Computed values

ScGaO3 (space group Cm) / r2SCAN / calculated energy band gap 3.48 eV
AlNiF<sub>5</sub> (space group No. 12), +1.6% biaxial strain in the (001) plane / PBEsol / calculated energy band gap 0.89 eV
WHfO<sub>4</sub> (space group No. 31) / PBE / calculated energy band gap 0.00 eV
VAlGe<sub>2</sub> (space group No. 160), at 20 GPa / revPBE / calculated energy band gap 0.00 eV
GeSi<sub>3</sub>C<sub>3</sub>Sn (space group No. 160) / rev-vdW-DF2 / calculated energy band gap 0.00 eV
Rb2NiTe2 (space group Immm), +3% shear strain between [100] and [010] / HSEsol / calculated energy band gap 1.29 eV
ordered Si<sub>0.5</sub>Ge<sub>0.375</sub>Sn<sub>0.125</sub> (space group No. 6) / GFN1-xTB (tight binding) / calculated energy band gap 0.00 eV
SnGeSi<sub>4</sub> (space group No. 2), -0.5% uniaxial strain along [010] / PBEsol / calculated energy band gap 0.39 eV
ordered In<sub>0.5</sub>Ga<sub>0.5</sub>Se<sub>0.5</sub>Te<sub>0.5</sub>, atomically thin sheet / HSE06 / calculated energy band gap 2.60 eV
InSe, atomically thin sheet / PBE0@PBE / calculated energy band gap 3.10 eV
Sn<sub>3</sub>KP<sub>3</sub> (space group No. 62) / PBEsol / calculated energy band gap 1.03 eV
CuPt-ordered In<sub>0.5</sub>Ga<sub>0.5</sub>P (space group No. 160) / HSE06@PBE / calculated energy band gap 1.48 eV [measured: band gap 1.85 eV (CuPt-ordered, 298 K, ordered alloy, smallest gap observed)]
AlN, +1% uniaxial strain along [1-100] / GW (G₀W₀@PBE) / calculated energy band gap 5.57 eV [measured: unstrained AlN (2H, P63mc): band gap 6.2 eV (direct)]
Ge<sub>2</sub>Ti<sub>2</sub>Te<sub>5</sub> (space group No. 164), -1% uniaxial strain along [11-20] / rev-vdW-DF2 / calculated energy band gap 0.00 eV
Sc<sub>3</sub>LiNa<sub>2</sub>S<sub>6</sub> (space group No. 10), at 20 GPa / HSE06 / calculated energy band gap 0.30 eV
H<sub>2</sub>SnMoO<sub>6</sub> (space group No. 148) / r2SCAN / calculated energy band gap 2.08 eV